DFT results

Formula & Symmetry & System & Functional & Remark & Result \\
\hline
Ga2Al2N3As & Cm & neutral Al-on-Ga antisite (site 4 of 4), 32-atom cell, from the pure elements & DFT (PBEsol) & doubtful: it relaxed to a cell whose proportions differ from the given one's by over 8% & formation energy E$_{f}$ -1.05 eV \\
Nb$_{4}$CoAs(101) & P4/mcc, #124 & 3.9 Å thin film & vdW-DF-C09 & - & work function 3.89 eV \\
Rb2GeBr2I2 & I4/mmm & - & PET-OMat-S+D3(BJ) (machine-learned potential) & - & formation energy per atom -1.41 eV per atom \\
Ga6AlP4As3 & Imm2 & Sn substituting for P (site 2 of 4), 1 in 8 & DFT (PBEsol) & doubtful & substitution energy E$_{sub}$ 1.74 eV \\
NbRhAu & I4mm & - & hybrid DFT (HSE06) & - & mean density of states in a window of roughly ±0.4 eV centred on E$_{F}$ 0.434 states/eV per atom \\
ScZrFeSiGe & Cm & - & MACE-MPA-0 (machine-learned potential) & - & transverse acoustic velocity v$_{T}$ in polycrystalline form 3.455 km s⁻¹; Θ$_{D}$ (elastic) 449.1 K \\
Mg$_{3}$Cd$_{3}$S$_{5}$Se & Pm, #6 & - & r2SCAN50 & - & calculated largest spacing between adjacent energy levels near the Fermi level 5.050 eV; calculated E$_{LUMO}$ − E$_{HOMO}$ 5.050 eV \\
GaGe$_{2}$Sb & I-42d, #122 & - & DFT (r2SCAN) & - & B$_{0}$ 58 GPa \\
Sr$_{2}$RuGa$_{6}$ & P-3, #147 & Hg-on-Ga substitution, sublattice concentration 1/18 & DFT (PBEsol) & - & substitution energy E$_{sub}$ 0.27 eV \\
Ba$_{5}$V$_{5}$O$_{14}$ & P-3m1, #164 & F-on-O substitution (2-fold site), sublattice concentration 1/14 & DFT (r2SCAN) & - & mean density of states in a window of roughly ±0.4 eV centred on E$_{F}$ 0.305 states/eV per atom; spin polarization near E$_{F}$ 97.79 %; total spin magnetic moment of the cell 8 μ_B; maximum site-projected spin moment 1.784 μ_B \\
In$_{2}$ZrCl$_{6}$(001) & C2/m, #12 & 11.5 Å thin film & SOGGA & doubtful: it includes the strain energy of another functional's geometry & surface energy γ 0.02 J/m² \\
ScNi$_{2}$Al$_{2}$(100) & P4/nmm, #129 & 7.6 Å thin film & DFT (PBEsol) & - & work function 4.22 eV \\